* Zr4NiGa(1 0 0) surface (I422, No. 97), 13.3 Å thick layer: HSE electronic DOS in a window of about ±0.2 eV centered on the Fermi energy 0.891 states/eV per atom